Calculated properties

With HISS, we obtain for a (100) film of Pd2SrSb2 (~14 Å thick, outermost Pd replaced by Pt) a calculated bandgap energy of 0.0 eV.
With HSE03, we obtain for monoclinic VTiZrSe6 in Cm a calculated bandgap energy of 0.0 eV.
With r²SCAN+rVV10, we obtain for orthorhombic CoSeBr in Pmmn a calculated bandgap energy of 0.0 eV.
With r²SCAN+SOC, we obtain for a (110)-oriented surface of tetragonal AlRu4Ta3 in P4/mmm (t_film = 4.3 Å) a calculated bandgap energy of 0.0 eV.